Computed values

## rock-salt titanium nitride, temperature: 300, grain: 5
DFT (r2SCAN) results
share of the heat-carrying phonons' scattering that is by four-phonon collisions at 300 K by the Boltzmann equation in r2SCAN: 21.8 %
free path beyond which half of the heat is carried at 300 K by the Boltzmann equation in r2SCAN: 262.1 nm

## cobalt triantimonide skutterudite, temperature: 300
DFT (r2SCAN) results
share of the heat-carrying phonons' scattering that is by four-phonon collisions at 300 K by the Boltzmann equation in r2SCAN: 4.0 %

## uranium zirconium nitride UZr2N3 (space group P-3m1), temperature: 300
DFT (r2SCAN) results
share of the heat-carrying phonons' scattering that is by four-phonon collisions at 300 K by the Boltzmann equation in r2SCAN: 7.2 %
free path beyond which half of the heat is carried at 300 K by the Boltzmann equation in r2SCAN: 83.0 nm